Simulation summary

Formula; Symmetry; Case; Functional; Remark; Result
Sr3Sn5; Cmcm; (221) surface; r²SCAN; perhaps lowered by a distortion; surface energy σ 0.52 J m-2
cubic Si1 W1; #198; -; r²SCAN; -; "spin polarization P of the electric current (P < 0 for minority spin) 0.00 %; ω_p,min over all directions 4.12 eV; largest plasma energy ħω_p along any direction 4.12 eV; ρ_0λ 12.5 10⁻¹⁶ Ω m²; ρλ along the best axis 12.5 10⁻¹⁶ Ω m²; resistivity times electron mean free path along the axis where the product is largest 12.5 10⁻¹⁶ Ω m²"
monoclinic Cu1 In1 O8 W2; #15; -; DD-r2SCANH with spin-orbit coupling; -; minimum direct energy gap less the fundamental gap with the dielectric-dependent hybrid DD-r²SCANH 0.04 eV
Na2HgS2; Pbca; -; r2SCAN+rVV10; -; V/N 24.0 Å³/atom
YCu2Te3; C2/m; -; r²SCAN; -; V/N 27.6 Å³/atom
orthorhombic Cd2 Hg1 Te3; #44; -; HSE06+D3; -; calculated electronic band gap 1.12 eV
BaSi; Cmcm; -; r²SCAN; -; "modulus of rigidity 21 GPa; Young's modulus 53 GPa"
monoclinic Cu1 Ga1 Mn1 S3; #8; -; r²SCAN; -; V/N 19.5 Å³/atom